Formula; Symmetry; Case; Functional; Remark; Computed largest Eg near the Fermi energy [eV]
davemaoite (CaSiO3); Pm-3m, cubic; vanadium incorporated on the Si sublattice, 1-in-8 replacement; DFT-HSE06; doubtful; 2.822